DFT results

With RPBE//rev-vdW-DF2, we obtain for the reaction O2* → 2 O* on Ru(0001) precovered with 1.3 chd per nm² (1.59 nm² cell, chd: 1,3-cyclohexadiene) (remark: the search may have missed a lower arrangement of the layer; the saddle is mainly another motion than the bond's breaking) an E_TS − E(separately adsorbed products) of 3.62 eV.
With optB88-vdW//rev-vdW-DF2, we obtain for the reaction Al(Me-amd)* → Al* + Me-amd* on Al-terminated θ-CuAl2(001) precovered with 8.2 N per nm² (1.46 nm² cell, Me-amd: N,N'-dimethylacetamidinate) (remark: the same calculation in rev-vdW-DF2 missed its lab check on clean surfaces' barriers; the surface itself rearranges; the layer rearranges into a higher form than its reference, and a lower one may exist; an adsorbed atom has sunk below the surface; the saddle has no imaginary mode on a rigid slab; the search may have missed a lower arrangement of the layer; may include a further rebuilding of the surface; the barrier may be too low, as DFT didn't follow the whole path; DFT didn't follow the whole path) an E_TS − E(separately adsorbed products) of 1.37 eV.
With r²SCAN+rVV10//rev-vdW-DF2, we obtain for the surface reaction C2H2_ads → CHC_ads + H_ads on Mo(110) with 10.7 × 10¹⁴ cm⁻² of preadsorbed O (cell cross-section 1.12 nm^2) (remark: the same calculation in rev-vdW-DF2 missed its lab check on clean surfaces' barriers; the layer rearranges into a lower form than its reference; the layer has a lower arrangement that the search missed; the layer rearranges into a higher form than its reference, and a lower one may exist) an E_TS − E(separately adsorbed products) of 0.96 eV.
Calculations on the reaction CCH2CH2CCCH2CHC* → CCH2CH2C* + CCH2CHC* on Ir(211) precovered with 3.7 O per nm² (1.09 nm² cell) with optB88-vdW//rev-vdW-DF2 (remark: the same calculation in rev-vdW-DF2 missed its lab check on clean surfaces' barriers) yield an E_TS − E(separately adsorbed products) of 1.38 eV and an E_TS(covered) − E_TS(clean), both relative to the gas phase of 1.05 eV.
Calculations on the reaction HCl* → Cl* + H* on Rh(111) precovered with 6.0 N per nm² (1.01 nm² cell) with RPBE//rev-vdW-DF2 (remark: the layer rearranges into a lower form than its reference; the layer has a lower arrangement that the search missed) yield an E_TS − E(separately adsorbed products) of 0.52 eV.
With RPBE//rev-vdW-DF2, we obtain for the reaction Si2H6* → 2 SiH3* on Si-terminated C54-TiSi2(111) precovered with 4.4 CH3CH(CH3)O per nm² (cell cross-section 1.36 nm^2) (remark: the surface itself rearranges; an adsorbed state may be short-lived; the layer has a lower arrangement that the search missed; counts from the reactant's rearranged layer; the top may be too high, as its layer is in a higher form than the reactant's; the search may have missed a lower arrangement of the layer; only an estimate, as no saddle converged) an E_TS − E(separately adsorbed products) of 0.22 eV.
Calculations on the reaction SiH4* → SiH3* + H* on Co/Si-terminated CoSi(100) precovered with 20.5 Co per nm² (1.17 nm² cell) with optB88-vdW//rev-vdW-DF2 (remark: the same calculation in rev-vdW-DF2 missed its lab check on clean surfaces' barriers; an adsorbed state may be short-lived; the barrier may be too low, as DFT didn't follow the whole path) yield an E_TS − E(separately adsorbed products) of 0.92 eV.
With r²SCAN+rVV10//rev-vdW-DF2, we obtain for the reaction MoO2Br2* + Si* → MoO2Br* + SiBr* on Si-terminated tetragonal MoSi2(112) precovered with 12.1 O per nm² (1.24 nm² cell) (remark: the same calculation in rev-vdW-DF2 missed its lab check on clean surfaces' barriers; the surface itself rearranges; the layer has a lower arrangement that the search missed; the barrier may be too high, as the path starts above the reactants' lowest state; the saddle has no imaginary mode on a rigid slab; the layer rearranges into a higher form than its reference, and a lower one may exist; may include a further rebuilding of the surface) an E_TS − E(separately adsorbed products) of 2.35 eV.
Calculations on the reaction CO* → C* + O* on Si-terminated CoSi2(111) precovered with 16.1 Si per nm² (cell cross-section 1.12 nm^2) with RPBE//rev-vdW-DF2 (remark: the surface itself rearranges) yield an E_TS − E(separately adsorbed products) of 1.36 eV.
Calculations on the reaction CO* → C* + O* on Al/Ni-terminated NiAl(110) precovered with 8.5 CO per nm² (0.94 nm² cell) with r²SCAN+rVV10//rev-vdW-DF2 (remark: the same calculation in rev-vdW-DF2 missed its lab check on clean surfaces' barriers; the surface itself rearranges; the barrier may be too high, as the path starts above the reactants' lowest state; the saddle has no imaginary mode on a rigid slab; the saddle is mainly another motion than the bond's breaking) yield an E_TS − E(separately adsorbed products) of 1.97 eV.